{"compound": "Cl in place of one Rh atom 4.5 Å below the stepped Rh(211) surface", "method": "BEEF-vdW on rescaled rev-vdW-DF2 geometries", "remark": "the same calculation in rev-vdW-DF2 missed its lab check on pure metals", "substitution energy of Cl for Rh (Cl referenced to gas-phase HCl minus ½ H2, Rh to solid Rh) [eV]": 3.53}